First-principles data

formula  system  method  remark  result
F-43m BAs with [O_As] = 1.1×10²¹ cm⁻³ (3.12% of As sites)  periodic dopants (q = 0, site sym. mm2), undoped r2SCAN cell, w/o SOC  r2SCAN meta-GGA  not checked against measurements; another form is close in energy, and other methods may prefer it  theoretical mean in-gap impurity-band position ⟨E_IB⟩ − E_VBM (minority spin) 1.24 eV; theoretical onset of the impurity band in the gap (minority spin, VBM set to zero) 0.91 eV; theoretical top of the minority-spin in-gap impurity band relative to the VBM 1.41 eV; fractional occupancy of the in-gap impurity band in the minority-spin channel 0.0 %; O site-projected character of the minority-spin impurity band (IB) within the bandgap 5 %; fraction of the minority-spin in-gap impurity band localized on the nearest neighbors of O 41 %
F-43m GaP containing 7.7×10²⁰ cm⁻³ of C_Ga defects (3.12% of Ga sites)  regularly spaced neutral dopants, constrained to the pristine r2SCAN cell, no SO coupling  LAK on r²SCAN geometries  not checked against measurements  theoretical mean in-gap impurity-band position ⟨E_IB⟩ − E_VBM (minority spin) 1.77 eV; theoretical onset of the impurity band in the gap (minority spin, VBM set to zero) 1.36 eV; theoretical top of the minority-spin in-gap impurity band relative to the VBM 1.90 eV; fractional occupancy of the in-gap impurity band in the minority-spin channel 27 %; C site-projected character of the minority-spin impurity band (IB) within the bandgap 18 %; fraction of the minority-spin in-gap impurity band localized on the nearest neighbors of C 33 %
crystalline silicon (Fd-3m) with 7.7×10²⁰ cm⁻³ of cadmium impurities occupying 1.56% of the lattice sites  regularly spaced neutral dopants, constrained to the pristine r2SCAN cell, no SO coupling  r2SCAN meta-GGA  not checked against measurements; its carriers are neither clearly free nor bound; the valence band edge is ill-defined  theoretical mean in-gap impurity-band position ⟨E_IB⟩ − E_VBM (minority spin) 0.28 eV; theoretical onset of the impurity band in the gap (minority spin, VBM set to zero) 0.11 eV; theoretical top of the minority-spin in-gap impurity band relative to the VBM 0.51 eV; fractional occupancy of the in-gap impurity band in the minority-spin channel 18 %; Cd site-projected character of the minority-spin impurity band (IB) within the bandgap 18 %; fraction of the minority-spin in-gap impurity band localized on the nearest neighbors of Cd 29 %
GaN (space group P63mc) with 1.39% Pb occupancy of the Ga sites (6.1×10²⁰ Pb atoms per cm³)  regularly spaced neutral dopants, constrained to the pristine r2SCAN cell, no SO coupling  TASK on r²SCAN geometries  not checked against measurements  theoretical mean in-gap impurity-band position ⟨E_IB⟩ − E_VBM (minority spin) 2.90 eV; theoretical onset of the impurity band in the gap (minority spin, VBM set to zero) 2.60 eV; theoretical top of the minority-spin in-gap impurity band relative to the VBM 2.97 eV; fractional occupancy of the in-gap impurity band in the minority-spin channel 0.0 %; Pb site-projected character of the minority-spin impurity band (IB) within the bandgap 30 %; fraction of the minority-spin in-gap impurity band localized on the nearest neighbors of Pb 49 %